Computed values

Rh3Al4 [R-3m] was studied in SevenNet-l3i5 (machine-learned potential), where its elastic stiffness constant C44 equals 28.66 GPa, its Poisson's ratio (Hill) equals 0.378, its longitudinal wave speed cL in a polycrystal equals 5.697 km/s, its polycrystalline shear wave velocity equals 2.525 km/s and its ΘD (elastic) equals 344.0 K.

Sc3HfAg4 [I4/mmm] (I4/mmm order with 42% unlike pairs) was studied in DFT-r2SCAN, where its crystallographic density Dx equals 7.792 g/cm^3, its ⟨dNN⟩ equals 2.939 Å, its a equals 4.847 Å and its c-axis length equals 27.02 Å.

In experiments on Cd0.75Hg0.25Te (alloy, F-43m), the optical gap is 1.15 eV (film, electrodeposited as x = 0.72, annealed at 300 C with Hg loss, optical absorption). Cd3HgTe4 [Fmm2, no. 42] (uniaxially strained by -0.75% along [110]) was studied in evGW0@r2SCAN, where its theoretical lowest direct band-gap energy E_dir equals 1.079 eV.

Within DFT-PBEsol, USrO4 [R-3m, no. 166] (remark: without LO-TO splitting) is found to have a top zone-centre optical mode of 683 cm⁻¹.

In4Pd6SnPb [C2/m, no. 12] (ε_biax = +1% in the (100) plane) was studied in DFT-HSE06, where its density of electronic states g(E) within roughly 0.4 eV on either side of the Fermi level equals 0.247 states/eV per atom.

Ni6IrCo [P4/mmm] was studied in r2SCAN-L, where its net magnetic moment μ equals 0.83 μ_B/atom.

HgCd3Se2Te2 [R3m, no. 160] was studied in Stillinger-Weber (force field), where its volume per atom equals 30.7 Å³ per atom.

Within DFT-r2SCAN, Ti3Re8Al [P3m1] (+1.5% biaxial strain in the (0001) plane) (remark: doubtful: the average over energy may be far from the value at the Fermi level itself, and can even change the other way) is found to have a density of electronic states g(E) within roughly 0.4 eV on either side of the Fermi level of 0.769 states/eV per atom.

Sn8Bi2AsP3 [Pm] was studied in DFT-PBEsol, where its theoretical band gap equals 0.00 eV.

As measured, unstrained IrO2 (tetragonal, P42/mnm) has a density of 11.7 g/cm³ (298 K). IrO2 [Pa-3] (-1.5% biaxial strain in the (001) plane) was studied in DFT-r2SCAN, where its crystallographic density Dx equals 12.84 g/cm^3, its ⟨dNN⟩ equals 1.991 Å, its shortest Ir nearest-neighbour distance equals 1.991 Å, its maximum distance from Ir to its first-shell neighbors equals 2.003 Å and its lattice strain perpendicular to the (001) planes equals 1.475 %.

MgTi2B6 [P6/mmm, no. 191] was studied in PET-MAD-S 1.6 (machine-learned potential), where its minimum optical phonon frequency ω_min at the Γ point (imaginary modes negative) equals 310.8 cm⁻¹.

Li8WSe3O16 [P2, no. 3] was studied in DFT-HSE06, where its formation enthalpy equals -1.57 eV/atom.

ScNi6Zn [P-6m2, no. 187] was studied in DFT-HSE06, where its density of electronic states g(E) within roughly 0.2 eV on either side of the Fermi level equals 0.319 states/eV per atom, its spin polarization P close to the Fermi level equals -42.26 % and its highest spin moment of any atom equals 0.607 Bohr magnetons.

Within MACE-MPA-0 (machine-learned potential), Ga2B6N5P3 [P3m1, no. 156] is found to have a formation enthalpy of -0.28 eV/atom.

BaNiCu2 [R3m] (+2% biaxial strain in the (0001) plane) was studied in DFT-PBEsol, where its density of electronic states g(E) within roughly 0.2 eV on either side of the Fermi level equals 0.560 states/eV per atom, its average band velocity magnitude at EF equals 4.953 10⁵ m/s, its E_strain equals 8.783 meV atom⁻¹ and its direction-averaged in-plane stress σip (positive for tension) equals 3.546 GPa.

Within PBEsol+DMFT, HfZr3Mo2Si4 [Amm2, no. 38] (ε_biax = -1% in the (001) plane) is found to have a maximum dynamically screened moment of a d shell in the paramagnetic state of 0.080 Bohr magnetons, an instantaneous d-shell moment (maximum over sites) of 1.737 Bohr magnetons and an effective mass enhancement of 1.058.

Within optB86b-vdW, Hf2ZrVN4 [Pmmm] is found to have a net magnetic moment μ of 0.00 μ_B/atom.

Within rVV10, Al2Te5 [C2/c, no. 15] is found to have an average distance from the Al site to its 4 nearest neighbors of 2.695 Å.

Within PET-OMat-S+D3(BJ) (machine-learned potential), Mg3ZnO4 [Pmmm, no. 47] (ε_biax = -1% in the (100) plane) is found to have a volume per atom of 9.4 Å³ per atom.

CrNb2CN2 [I4/mmm, no. 139] was studied in optB88-vdW, where its net magnetic moment μ equals 0.27 μ_B/atom.

Within r2SCAN+D3(BJ), Hf3NbSe8 [P-6m2] is found to have a theoretical band gap of 0.00 eV.

Within DFT-HSE06, LaIn2BiTe4 [P2/m, no. 10] (remark: doubtful: the gap is so narrow that the bands may be crossed or inverted) is found to have a theoretical lowest direct band-gap energy E_dir of 0.848 eV.

W2CrTe4Se2 [P3m1, no. 156] (ferromagnetic (10-10) planes stacked antiferromagnetically) was studied in DFT-HSE06, where its theoretical band gap equals 0.00 eV.

Cu2CdGeSeS3 [P1, no. 1] (P1 ordered phase, 50% dissimilar pairs) was studied in DFT-HSE06, where its configurational energy relative to the ordered Cm structure containing 67% unlike pairs equals 18.11 meV atom⁻¹.